WLuAs$_3$ (R$\bar{3}$c), under 8 GPa / PET-OMAD-S (machine-learned potential) / cell volume per atom 19 Å3/atom